compound & space group & method & excess of the least direct gap over the band gap by DD-r2SCANH [eV] \\
\hline
CsRbPt & P63/mmc & DD-r2SCANH with spin-orbit coupling & 0.16 \\
ThMgSbN & P4/nmm & DD-r2SCANH with spin-orbit coupling & 0.27 \\
lithia & Fm$\bar{3}$m & DD-r2SCANH & 0.53 \\
Mg$_{3}$Se$_{2}$S & P$\bar{3}$m1 & DD-r2SCANH with spin-orbit coupling & 0.98 \\
CdIn2Te4 & I-42m & DD-r2SCANH with spin-orbit coupling & 0.00 \\
cadmium zinc aluminum selenide (Cd$_{3}$Zn$_{7}$Al$_{4}$Se$_{15}$) & P1 & DD-r2SCANH with spin-orbit coupling & 0.19 \\
orthorhombic indium monosulfide & - & DD-r2SCANH with spin-orbit coupling & 0.74 \\
Ra3Pb6Te2Se7 & P-31m & DD-r2SCANH with spin-orbit coupling & 0.00 \\
Rb2CaCdF6 & P4/mcc & DD-r2SCANH with spin-orbit coupling & 0.15 \\
Zn$_{2}$AlPN$_{4}$ & I$\bar{4}$ & DD-r2SCANH with spin-orbit coupling & 0.56 \\
strontium calcium molybdenum oxide (SrCa$_{2}$MoO$_{6}$) & P$\bar{1}$ & DD-r2SCANH with spin-orbit coupling & 0.01 \\
gallium aluminum selenide (GaAlSe$_{3}$) & Cc & DD-r2SCANH with spin-orbit coupling & 0.13 \\
lithium protactinium oxide (LiPa$_{3}$O$_{8}$) & Pm$\bar{3}$m & DD-r2SCANH with spin-orbit coupling & 0.09 \\
indium niobium molybdenum oxide (InNbMoO$_{7}$) & P$\bar{3}$ & DD-r2SCANH with spin-orbit coupling & 0.02 \\
Li$_{2}$PbGeS$_{4}$ & I$\bar{4}$2m & DD-r2SCANH with spin-orbit coupling & 0.06 \\